DFT results

compound	case	theory	remark	result
bare Ru(0001)	band of the skeletal bend at CH bonded to two C and two Ru (mixed with the skeletal bend at CH bonded to two C and Ru; Ru-C stretch of CH bonded to two C and Ru; one mode per cell) at the reacting site after the step RuCp2 → Ru(C5H5)* + C5H5*, 1.0 nm² cell	DFT (PBEsol)	not checked against measurements; the product may have lower forms	per-cell infrared absorption intensity for light polarized normal to the surface 0.1 km/mol
Si–N bond cleavage in the silicon nitride cluster model Si(NHSiH3)(NH2)2-NH2 by HF with HCl in aqueous solution	explicit solvation by 3 extra waters, 1 molar etchant in preassociated form, associative channel	ωB97M-V/SMD//B3LYP-D4	this method missed its lab check; the change with temperature is unreliable; ωB97M-V's Si-N barriers are far below those from measured etch rates	Δ‡G at 80 °C (greatest increase from the reactants or any preceding local minimum) 29.4 kJ mol⁻¹; log10(k_Eyring/s⁻¹) per bond at 80 °C with 1 mol/L pre-associated etchant 8.5